1. Ag1 As1 Ba1 Se3 in C2/m: r2SCAN+rVV10 shifted to the HSE06 gap calculated onset above band gap 0.52 eV, onset of direct absorption at 10 per μm 2.50 eV, direct absorption at 589 nm 5.0 per μm, efficiency of an ideal solar cell 0.5 μm thick by direct absorption 20.0 %
2. Ag1 Br1 O1 Pb1 in P4/nmm: r2SCAN+rVV10 calculated least direct gap with spin-orbit coupling 0.76 eV
3. C11H10BF2IN2 in P-1: r2SCAN+rVV10 quadrupole coupling size (I) 1831 MHz, highest NQR line (I) 549 MHz
4. Ca2 Sr1 Zn1 in Immm: r2SCAN meta-GGA electrons per atom (filled shells, Zn 3d) 10, band centre from the Fermi level (filled shells, Zn 3d) -7.12 eV